Calculated properties

[r²SCAN] Cu1 Ni2 Rh1 Sc4 in R3̄m, #166: width of the photon-energy range with hyperbolic dispersion = 0.00 eV, average interband ε₂ between 800 and 2500 nm = 28
[r²SCAN] As1 Au1 La1 in P3m1, #156: width of the photon-energy range with hyperbolic dispersion = 0.00 eV, average interband ε₂ between 800 and 2500 nm = 8.6